DFT results

hybrid DFT (HSE06) run on potassium fluoride (KF2) in R-3m, no. 166 finished: theoretical minimum direct energy gap = 2.670 eV
DFT-PBEsol run on thortveitite-type cadmium pyrovanadate finished: bulk modulus B = 94 GPa
DFT-PBEsol run on V6ZnSb in Pm-3 finished: lowest zone-centre optic mode frequency (negative when imaginary) = 108.3 cm⁻¹
r2SCAN0 run on lithium zinc gallium sulfide (LiZn2GaS4) in I-42m, no. 121, at 10 GPa finished: theoretical minimum direct energy gap = 5.098 eV
MACE-MPA-0+D3(BJ) (machine-learned potential) run on lithium scandium nickel germanide (LiScNiGe) in F-43m, no. 216 finished: lowest zone-centre optic mode frequency (negative when imaginary) = 188.1 cm⁻¹
HSE06+D3 run on orthorhombic mercury oxide, +1.12% shear strain between [100] and [001] finished: total energy per atom referenced to zero strain = 0.045 meV atom⁻¹, shear stress = 0.078 GPa
GW (G₀W₀@HSE06) run on ordered CdS0.5Se0.5 in P63mc, no. 186 finished: theoretical minimum direct energy gap = 2.002 eV
PET-MAD-S 1.6 (machine-learned potential) run on tungsten vanadium carbide (WVC) in P-3m1, no. 164 finished: formation enthalpy = -0.3 eV atom⁻¹
PET-OMat-S (machine-learned potential) run on magnesium silver tin sulfide (MgAg2SnS4) in I-4, no. 82 finished: elastic stiffness coefficient c44 = 19.57 GPa, ν_H = 0.369, polycrystalline P-wave velocity = 4.125 km s⁻¹, polycrystalline transverse sound velocity = 1.878 km s⁻¹, elastic-constant Debye temperature T_D = 217.3 K
AM05 run on Ba1 S2 Se2 Tl2 in Cccm, no. 66 finished: orientationally averaged effective hole mass (harmonic average) = 0.655 m_0
DFT-PBEsol run on Ta2NbIn intermetallic in P4/mmm, no. 123 (remark: without LO-TO splitting) finished: highest optical phonon frequency at Γ = 232 cm⁻¹
MACE-MPA-0 (machine-learned potential) run on KIrSe2 in P-3m1 (remark: without LO-TO splitting) finished: highest optical phonon frequency at Γ = 200 cm⁻¹